Computed values

NbWMoC₃ (Cm, monoclinic)
functional: HSEsol
electronic density of states near the Fermi level (within about 0.2 eV): 0.412 states/eV per atom

Rh₄GaAlSn₂ (Pmmm, orthorhombic)
functional: DFT-HSE06
electronic density of states near the Fermi level (within about 0.2 eV): 0.260 states/eV per atom